Formula & Symmetry & Functional & Result \\
\hline
SnO(OH)$_2$ & No. 8 & HSE & theoretical direct band gap 4.70 eV \\
RbNaMn2O4 & Pmmn & r2SCAN+rVV10 & largest atomic magnetic moment 3.22 Bohr magnetons; magnetization 0.00 T; energetic preference for ferromagnetism over the lowest-lying alternative ordering -64.6 meV per magnetic atom \\
CsNiMnF$_6$ & No. 74 & r²SCAN & largest atomic magnetic moment 3.26 Bohr magnetons; magnetization 0.00 T; energetic preference for ferromagnetism over the lowest-lying alternative ordering -17 meV per magnetic atom \\
Cs2KAgF6 & I4/mmm & r2SCAN+rVV10 & net magnetic moment μ 0.00 Bohr magnetons per atom \\
LuHf$_2$Ir$_3$Sn$_3$ & No. 119 & r²SCAN & atomic volume 21.7 Å³/atom \\
HoAu3 & C2/m & r²SCAN & crystallographic density D$_x$ 16.11 g/cm3; E$_{compound}$ − E$_{competing}$ phases 17 meV atom⁻¹; total DOS at the Fermi energy 0.32 per eV per atom \\
Rh2VSn & I4/mmm & r²SCAN & largest atomic magnetic moment 1.80 Bohr magnetons; magnetization 0.00 T; magnitude of the spin polarisation P at the Fermi energy 0.0 %; energetic preference for ferromagnetism over the lowest-lying alternative ordering -7 meV per magnetic atom \\
Hf$_4$B$_2$O$_{11}$ & No. 1 & GGA-PBE & atomic volume 13.2 Å³/atom \\
La2Ti3O9 & Cmmm & HSE & theoretical band-gap energy 3.49 eV \\
SrZnB$_2$O$_5$ & No. 20 & GGA-PBE & ΔH$_f$ -2.41 eV atom⁻¹ \\
Mn$_5$As$_2$Te$_2$ & No. 164 & HSE & theoretical direct band gap 1.75 eV \\
KLiS & No. 194 & r²SCAN & crystallographic density D$_x$ 1.90 g/cm3; E$_{compound}$ − E$_{competing}$ phases 51 meV atom⁻¹; cohesion energy 3.17 eV atom⁻¹ \\
Cr$_3$(BO$_3$)$_2$ & No. 10 & r2SCAN+U & largest atomic magnetic moment 2.99 Bohr magnetons; magnetization 0.00 T; energetic preference for ferromagnetism over the lowest-lying alternative ordering -66 meV per magnetic atom \\
PbAu$_2$O$_4$ & No. 88 & GGA-PBE & atomic volume 14.9 Å³/atom \\
K$_4$PbO$_4$ & No. 2 & r²SCAN & crystallographic density D$_x$ 3.79 g/cm3; E$_{compound}$ − E$_{competing}$ phases -62 meV atom⁻¹; cohesion energy 3.36 eV atom⁻¹ \\
BiTaO4 & Cmc21 & r²SCAN & r2SCAN electronic dielectric constant 5.48 \\